Simulation summary

ReSeTe(001) surface (space group No. 216), 15.3 Å film
functional: r2SCAN+rVV10
surface energy per unit area: 0.77 J m-2

AlCu2Zr5(100) surface (space group No. 139), 6.4 Å film
functional: hybrid DFT (HSE06)
remark: doubtful: it includes the strain energy of another functional's geometry
surface energy per unit area: 1.70 J m-2

PtRh3(100) surface (space group No. 139), 7.6 Å film
functional: DFT (r2SCAN)
surface energy per unit area: 2.53 J m-2

SnCr4S8(001) surface (space group No. 216), 10.0 Å film
functional: HSE12s
remark: doubtful: it includes the strain energy of another functional's geometry
surface energy per unit area: 0.29 J m-2

CuNiZr2(001) surface (space group No. 11), 11.9 Å film
functional: HSEsol+SOC
remark: doubtful: it includes the strain energy of another functional's geometry
surface energy per unit area: 2.23 J m-2

InTi3(111) surface (space group No. 221), 11.9 Å film
functional: PET-OMAD-S (machine-learned potential)
surface energy per unit area: 1.65 J m-2

SrMg2PtSi (space group I4mm), (100) surface, 4.4 Å film
functional: SCAN+rVV10
remark: doubtful: it includes the strain energy of another functional's geometry
surface energy per unit area: 1.07 J m-2

PdIrSr4(001) surface (space group No. 15), 9.6 Å film
functional: DFT (PBEsol)
surface energy per unit area: 0.53 J m-2

W3Nb5(110) surface (space group No. 123), 11.4 Å film
functional: PET-OMat-S (machine-learned potential)
surface energy per unit area: 2.46 J m-2

Ag2GeS2Te(100) surface (space group No. 44), 6.2 Å film
functional: HISS
remark: doubtful: it includes the strain energy of another functional's geometry
surface energy per unit area: 0.33 J m-2

YPd2Sn2 (space group P4/nmm), (100) surface, 6.6 Å film
functional: r2SCAN+SOC
remark: doubtful: it includes the strain energy of another functional's geometry
surface energy per unit area: 1.06 J m-2

Sc4O (space group Cmce), (110) surface, 8.4 Å film
functional: hybrid DFT (HSE06)
remark: doubtful: it includes the strain energy of another functional's geometry
surface energy per unit area: 1.48 J m-2